[rigid-ion Morse (force field)] zirconium orthogermanate (P2₁) (remark: doubtful: it relaxed to a cell whose proportions differ from the given one's by over 8%): lowest optical phonon frequency at Γ (imaginary shown as negative) = 96.75 cm^-1
[GFN1-xTB (tight binding)] Mo1 S4 Zr1 (P6̄m2) (remark: doubtful: it relaxed to a cell whose proportions differ from the given one's by over 8%): lowest optical phonon frequency at Γ (imaginary shown as negative) = 25.38 cm^-1
[SevenNet-l3i5 (machine-learned potential)] cadmium metastannate (C2/m): lowest optical phonon frequency at Γ (imaginary shown as negative) = -44.70 cm^-1
[MACE-MPA-0 (machine-learned potential)] Be1 Mg2 Te4 Zn1 (R3m): lowest optical phonon frequency at Γ (imaginary shown as negative) = 32.36 cm^-1
[MACE-MPA-0 (machine-learned potential)] Co3 Mn2 Pt3 (P4̄m2): lowest optical phonon frequency at Γ (imaginary shown as negative) = 88.02 cm^-1
[DFT (PBEsol)] Mo2 Si6 W1 (C222), +2% [100] uniaxial strain: lowest optical phonon frequency at Γ (imaginary shown as negative) = 169.3 cm^-1
[PET-MAD-S 1.6 (machine-learned potential)] Zr5CN4 (R-3m): lowest optical phonon frequency at Γ (imaginary shown as negative) = 101.6 cm^-1
[DFT (PBEsol)] ordered CdS₀.₅Se₀.₅ (R3̄m): lowest optical phonon frequency at Γ (imaginary shown as negative) = -39.00 cm^-1
[MACE-MPA-0 (machine-learned potential)] Al2 Bi1 La1 O6 (R32): lowest optical phonon frequency at Γ (imaginary shown as negative) = -104.5 cm^-1
[DFT (PBEsol)] Cu2SSe (R3m): lowest optical phonon frequency at Γ (imaginary shown as negative) = 57.42 cm^-1
[PW91] ordered Cd₀.₅Zn₀.₅Se (P3m1), at a pressure of 2 GPa: lowest optical phonon frequency at Γ (imaginary shown as negative) = 40.32 cm^-1
[DFT (PBEsol)] anatase titanium(IV) oxide (I4₁/amd), sheared by +4.5% between the [100] and [001] axes: lowest optical phonon frequency at Γ (imaginary shown as negative) = 139.7 cm^-1, relative permittivity ε_r (electronic contribution, averaged over directions) = 6.719, polarization-averaged long-wavelength refractive index = 2.592 [observed: unstrained TiO2 (anatase, I41/amd): electronic permittivity 6.25 (at 600 nm), refractive index 2.554 (at 589 nm)]